Q: What does DFT (PBE) give for tetragonal lanthanum silicide La5Si3 in #140?
A: The spin moment at the La site is 0.00 μB.

Task: estimate the vdW-DF-cx result for C15 LaRu2 in Fd-3m.
Answer: spin moment at the La site 0.00 μB and spin moment at the Ru site 0.00 μB

Q: What does revPBE+D3 give for hexagonal lanthanum germanide La5Ge3 in #193?
A: The spin moment at the La site is 0.00 μB.

Q: What does vdW-DF3-opt2 give for dhcp La in P63/mmc?
A: The spin moment at the La site is 0.00 μB.